Computed values

TiVMoCo [P4mm, tetragonal] by r2SCAN+rVV10 -> DOS within ~0.4 eV of E_F 0.922 states/eV per atom
Sr3Pd4Bi2Sb2 [P-3m1, trigonal], Pb incorporated on the Bi sublattice (Pb_Bi), 1 in 8 by r2SCAN-L (remark: doubtful: it includes the strain energy of another functional's geometry) -> substitutional energy -0.07 eV